Simulation summary

TeSe2 (space group #5), uniaxially strained by +1.6% along [010] / SevenNet-l3i5+D3(BJ) (machine-learned potential) (remark: doubtful: it relaxed to a cell whose proportions differ from the given one's by over 8%) / lowest optical-branch frequency at the BZ center (negative for an imaginary mode): 56.38 cm^-1